Computed values

[HSE06@PBE] Y2CdZrO6 (P21/c, monoclinic): calculated VBM–CBM gap = 3.45 eV
[DFT-PBEsol] ScGaN2 (R-3m), on the lattice of ScInN2: calculated VBM–CBM gap = 1.39 eV